First-principles data

PtGe2 (platinum digermanide) (Pnnm) was studied in DFT-r2SCAN, where its plasma energy ħω_p equals 4.3 eV, its Fermi velocity vF (rms) equals 0.62 ×10⁶ m/s, its density of states at the Fermi level for both spins equals 0.33 per eV per atom, its electron–phonon mass-enhancement parameter λ equals 0.45, its transport EPC parameter equals 0.45 and its median phonon energy weighted by α_tr²F(ω)/ω equals 12 meV.
Within DFT-r2SCAN, TiZnGaAl (Pmmm) is found to have a plasma energy ħω_p of 5.2 eV, a Fermi velocity vF (rms) of 0.74 ×10⁶ m/s, a density of states at the Fermi level for both spins of 0.28 per eV per atom, an electron–phonon mass-enhancement parameter λ of 0.16, a transport EPC parameter of 0.19 and a median phonon energy weighted by α_tr²F(ω)/ω of 28 meV.
Nb2CTeSe (P3m1) was studied in DFT-r2SCAN, where its plasma energy ħω_p equals 1.9 eV, its Fermi velocity vF (rms) equals 0.37 ×10⁶ m/s, its logarithmic moment ωln of the Eliashberg function equals 20 meV, its α²F(ω)/ω-weighted RMS phonon energy equals 25 meV, its Eliashberg function moment 2∫ω α²F(ω) dω equals 190 meV² and its median phonon energy weighted by α²F(ω)/ω equals 18 meV.
Ir2NbAl (P4/mmm) was studied in DFT-r2SCAN, where its plasma energy ħω_p equals 6.8 eV, its Fermi velocity vF (rms) equals 0.79 ×10⁶ m/s, its density of states at the Fermi level for both spins equals 0.42 per eV per atom, its electron–phonon mass-enhancement parameter λ equals 0.55, its transport EPC parameter equals 0.49 and its median phonon energy weighted by α_tr²F(ω)/ω equals 14 meV.
MgTiRh (P4/nmm) was studied in DFT-r2SCAN, where its plasma energy ħω_p equals 3.3 eV, its Fermi velocity vF (rms) equals 0.36 ×10⁶ m/s, its density of states at the Fermi level for both spins equals 0.51 per eV per atom, its electron–phonon mass-enhancement parameter λ equals 0.29, its transport EPC parameter equals 0.26 and its median phonon energy weighted by α_tr²F(ω)/ω equals 27 meV.
YCuSi (P6_3/mmc) was studied in DFT-r2SCAN, where its plasma energy ħω_p equals 2.8 eV, its Fermi velocity vF (rms) equals 0.35 ×10⁶ m/s, its logarithmic moment ωln of the Eliashberg function equals 17 meV, its α²F(ω)/ω-weighted RMS phonon energy equals 22 meV, its Eliashberg function moment 2∫ω α²F(ω) dω equals 150 meV² and its median phonon energy weighted by α²F(ω)/ω equals 17 meV.
Within DFT-r2SCAN, Ti5Si3O (P6_3/mcm) is found to have an a-axis plasma energy of 2.2 eV and a plasma energy along the c axis of 3.4 eV.
Within DFT-r2SCAN, NiPdGe (P4/nmm) is found to have an a-axis plasma energy of 3.5 eV and a plasma energy along the c axis of 3.3 eV.